Simulation summary

Within optB86b-vdW, PdPb2Bi2 (P4/nmm) is found to have a calculated density of 11.50 g/cc, a signed distance to the hull of all other phases (positive above) of 22 meV atom⁻¹ and a DOS at E_F of 0.47 per eV per atom.
Ti5Fe7Sb4 (P-43m) was studied in r2SCAN, where its calculated density equals 8.02 g/cc, its signed distance to the hull of all other phases (positive above) equals 198 meV atom⁻¹, its cohesive energy equals 4.27 eV per atom and its DOS at E_F equals 0.44 per eV per atom.
Within r2SCAN+rVV10, LiBa2InTe3 (P-3m1) is found to have a calculated density of 5.09 g/cc, a signed distance to the hull of all other phases (positive above) of 31 meV atom⁻¹ and a cohesive energy of 3.81 eV per atom.
Within rev-vdW-DF2, ErTeI (Pmmn) is found to have a calculated density of 6.34 g/cc and a signed distance to the hull of all other phases (positive above) of 7 meV atom⁻¹.
Fe9Te8 (Fm-3m) was studied in r2SCAN, where its calculated density equals 6.35 g/cc, its signed distance to the hull of all other phases (positive above) equals 108 meV atom⁻¹, its cohesive energy equals 3.56 eV per atom and its DOS at E_F equals 0.46 per eV per atom.
Sn4O7 (P42/m) was studied in r2SCAN, where its calculated density equals 6.63 g/cc, its signed distance to the hull of all other phases (positive above) equals 28 meV atom⁻¹ and its cohesive energy equals 4.75 eV per atom.
Within r2SCAN, Sn5O9 (P2/m) is found to have a calculated density of 6.65 g/cc, a signed distance to the hull of all other phases (positive above) of 22 meV atom⁻¹ and a cohesive energy of 4.77 eV per atom.
R-phase BFO was studied in r2SCAN+U, where its calculated density equals 8.29 g/cc and its signed distance to the hull of all other phases (positive above) equals 4 meV atom⁻¹. When it is measured, the density is 8.4 g/cm³.
Within r2SCAN+rVV10, Li3Ta2NbIr3Ga3 (P3m1) is found to have a calculated density of 12.28 g/cc, a signed distance to the hull of all other phases (positive above) of 0 meV atom⁻¹ and a cohesive energy of 5.66 eV per atom.
ordered Mg0.5Zn0.5S (P3m1) was studied in r2SCAN, where its calculated density equals 3.02 g/cc, its signed distance to the hull of all other phases (positive above) equals 32 meV atom⁻¹ and its cohesive energy equals 3.57 eV per atom.
MgRhGa (P-3m1) was studied in r2SCAN, where its calculated density equals 7.25 g/cc, its signed distance to the hull of all other phases (positive above) equals 69 meV atom⁻¹, its cohesive energy equals 3.87 eV per atom and its DOS at E_F equals 0.40 per eV per atom.
Within PBEsol, Nb2In7N (R-3m) is found to have a calculated density of 7.81 g/cc, a signed distance to the hull of all other phases (positive above) of 72 meV atom⁻¹ and a DOS at E_F of 0.48 per eV per atom.
Within r2SCAN, TiNbGe4 (F222) is found to have a calculated density of 7.45 g/cc, a signed distance to the hull of all other phases (positive above) of 37 meV atom⁻¹, a cohesive energy of 4.79 eV per atom and a DOS at E_F of 0.34 per eV per atom.
Within r2SCAN, Na2Co2PtTe6 (P-31m) is found to have a calculated density of 6.38 g/cc, a signed distance to the hull of all other phases (positive above) of 60 meV atom⁻¹ and a cohesive energy of 3.25 eV per atom.
ordered Hg0.5Cd0.5O (C2/m) was studied in r2SCAN+rVV10, where its calculated density equals 9.53 g/cc, its signed distance to the hull of all other phases (positive above) equals -13 meV atom⁻¹ and its cohesive energy equals 2.84 eV per atom.
TlLa2VMo2O12 (C2/c) was studied in r2SCAN, where its calculated density equals 5.75 g/cc, its signed distance to the hull of all other phases (positive above) equals 27 meV atom⁻¹ and its cohesive energy equals 6.03 eV per atom.
Within r2SCAN, Be2SnAs6 (C2/m) is found to have a calculated density of 4.88 g/cc, a signed distance to the hull of all other phases (positive above) of 49 meV atom⁻¹ and a cohesive energy of 3.26 eV per atom.
Within r2SCAN+rVV10, Na4SnP6O18 (P1) is found to have a calculated density of 2.88 g/cc and a cohesive energy of 5.10 eV per atom.
Within r2SCAN, Ta3Nb3V2Ir8Ge8 (Pm) is found to have a calculated density of 13.67 g/cc, a signed distance to the hull of all other phases (positive above) of 161 meV atom⁻¹, a cohesive energy of 6.37 eV per atom and a DOS at E_F of 0.21 per eV per atom.
Within r2SCAN, Dy2MgCu2 (P4/mbm) is found to have a calculated density of 7.49 g/cc, a signed distance to the hull of all other phases (positive above) of -19 meV atom⁻¹ and a DOS at E_F of 0.90 per eV per atom.
Within r2SCAN, TiMo2Al (Fm-3m) is found to have a calculated density of 7.19 g/cc, a cohesive energy of 4.86 eV per atom and a DOS at E_F of 1.434 per eV per atom.
Mg2HfTiN4 (R-3m) was studied in r2SCAN, where its calculated density equals 6.54 g/cc, its signed distance to the hull of all other phases (positive above) equals 35 meV atom⁻¹ and its cohesive energy equals 5.79 eV per atom.
Within r2SCAN, Ti5C4H (C2/m) is found to have a calculated density of 4.73 g/cc, a signed distance to the hull of all other phases (positive above) of 10 meV atom⁻¹, a cohesive energy of 6.57 eV per atom and a DOS at E_F of 0.32 per eV per atom.
Within r2SCAN+rVV10, Cd2SbAs (Pca21) is found to have a calculated density of 6.70 g/cc and a signed distance to the hull of all other phases (positive above) of 5 meV atom⁻¹.
CoBe2Al4 (Cmcm) was studied in r2SCAN, where its calculated density equals 3.52 g/cc, its cohesive energy equals 3.96 eV per atom and its DOS at E_F equals 0.223 per eV per atom.
Within r2SCAN+U, CuHg3O4 (C2/c) is found to have a calculated density of 10.52 g/cc and a signed distance to the hull of all other phases (positive above) of 59 meV atom⁻¹.
MoRe (P42/mmc) was studied in r2SCAN, where its calculated density equals 15.32 g/cc, its signed distance to the hull of all other phases (positive above) equals 35 meV atom⁻¹, its cohesive energy equals 6.57 eV per atom and its DOS at E_F equals 0.91 per eV per atom.
ScRu3B2 (P6/mmm) was studied in r2SCAN, where its calculated density equals 8.15 g/cc, its signed distance to the hull of all other phases (positive above) equals 150 meV atom⁻¹, its cohesive energy equals 6.36 eV per atom and its DOS at E_F equals 0.57 per eV per atom.
lanthanum monogermanide (Cmcm) was studied in r2SCAN, where its calculated density equals 6.50 g/cc, its signed distance to the hull of all other phases (positive above) equals 11 meV atom⁻¹, its cohesive energy equals 4.84 eV per atom and its DOS at E_F equals 0.55 per eV per atom.
Within r2SCAN, calcium metagermanate wollastonite is found to have a calculated density of 3.69 g/cc, a signed distance to the hull of all other phases (positive above) of 12 meV atom⁻¹ and a cohesive energy of 5.42 eV per atom. In experiments on it, the density is 3.75 g/cm³ (wollastonite type).
PdScO2 (R-3m) was studied in PBEsol, where its calculated density equals 5.95 g/cc, its signed distance to the hull of all other phases (positive above) equals 141 meV atom⁻¹ and its DOS at E_F equals 0.14 per eV per atom.
Within r2SCAN+U, LaRhWO6 (C2/m) is found to have a calculated density of 7.34 g/cc and a signed distance to the hull of all other phases (positive above) of 59 meV atom⁻¹.